Calculated properties

ordered Zr₀.₅Ti₀.₅O₂ in P-3m1 / LAK (remark: doubtful: it includes the strain energy of another functional's geometry) / formation energy: -3.30 eV per atom [measured: ZrTiO4 (Pbcn): formation enthalpy -2024.1 kJ/mol (298 K)]
ordered ZnS₀.₂₅Se₀.₇₅ in Pm / r2SCAN meta-GGA (remark: doubtful: it includes the strain energy of another functional's geometry) / formation energy: -0.88 eV per atom
Ba2TiPbO6 in P4/mmm / r2SCAN meta-GGA / formation energy: -2.68 eV per atom
ordered Hf₀.₈Zr₀.₂N in I4/m / PET-OMAD-S (machine-learned potential) / formation energy: -1.95 eV per atom
Pb2TiSnO6 in Pmm2 / r2SCAN meta-GGA (remark: doubtful: it includes the strain energy of another functional's geometry) / formation energy: -2.09 eV per atom
PbMn in P2₁3 / r2SCAN meta-GGA (remark: doubtful: it includes the strain energy of another functional's geometry) / formation energy: 0.31 eV per atom
ZnAl in Pm-3m / GGA-PBEsol / formation energy: 0.13 eV per atom
GaInAsSb in Pmm2 / DFT-LDA (remark: doubtful: it includes the strain energy of another functional's geometry) / formation energy: -0.11 eV per atom
α-BeSO₄ / LAK / formation energy: -2.05 eV per atom [measured: formation enthalpy -288.05 kcal/mol, or -2.0818 eV/atom (α, 298 K)]
AlMnSm₃S₇ in P6₃ / GGA-PBE / formation energy: -1.93 eV per atom
HgNdMgRb in F-43m / GGA-PBEsol (remark: not the ground state; doubtful: the cells may be in different spin or electronic states, so their differences needn't come from the stated change) / formation energy: 0.19 eV per atom
Ge3Hf3N8 in R-3m / GGA-PBE (remark: doubtful: it includes the strain energy of another functional's geometry) / formation energy: -0.64 eV per atom